Computed values

## GeInN3Zn (P21)
r2SCAN results
volume: 13 Å³ per atom

## WRu3 (P-6m2)
r2SCAN results
volume: 14 Å³ per atom

## Ge2N (P-3)
r2SCAN results
volume: 17 Å³ per atom

## Bi3CoRh (Cmmm)
LDA results
volume: 22 Å³ per atom

## Li2Zn3P2H2 (I-42d)
r2SCAN results
volume: 14 Å³ per atom

## GdIS (Pmmn)
r2SCAN+rVV10 results
volume: 35 Å³ per atom

## Zn2Au2O3 (P21/c)
r2SCAN results
volume: 13 Å³ per atom

## O8RuSnSr4 (P4/mmm)
r2SCAN results
volume: 14 Å³ per atom